{"compound": "Ge₃N₂", "space_group": "#166", "method": "PET-MAD-S 1.6 (machine-learned potential)", "ΔE_f [eV/atom]": 0.62}
{"compound": "NiFe", "space_group": "#187", "method": "PBE", "calculated density [g cm⁻³]": 8.369, "mean distance to the closest neighbouring atom [Å]": 2.519, "unit-cell parameter a [Å]": 2.519, "c lattice constant [Å]": 4.136, "average distance from the Ni site to its 12 nearest neighbors [Å]": 2.524, "experiment": "NiFe (tetrataenite, P4/mmm): density = 8.275 g/cm³ (calculated from cell)"}
{"compound": "TiMoTe4", "system": "sheet", "method": "PBEsol", "work function [eV]": 4.87}
{"compound": "SnHfGeSiO₈", "space_group": "#2", "method": "LDA", "average volume per atom [Å³/atom]": 10.2}